Computed values

InMe3 adsorbed on bare IrO2(110), coverage 0.83 per nm², reacted: split into InCH3 (on Ir and O), CH3 (on O) and CH3 (on Ir), 2 In-C bonds opened by vdW-DF2 (remark: distant slab atoms move, so it may depend on the cell's size; the thin slab distorts) → min. d(In–Ir), adsorbate In to surface Ir 2.70 angstrom